Calculated properties

MoN (P63/mmc) was studied in AM05, where its N(E) within ~0.2 eV of EF equals 0.393 states/eV per atom.

Within LDA, BTe (No. 42) (remark: doubtful) is found to have an effective mass of electrons of 0.36 m_0.

Within PBEsol, CsRb3Mg2Sn2 (No. 6) is found to have an average of the 2 shortest interatomic distances from the Mg site of 2.790 Å.

Within r²SCAN, WAl8 (No. 139) (remark: without LO-TO splitting) is found to have a maximum zone-center phonon frequency (no LO-TO splitting) of 341 cm-1.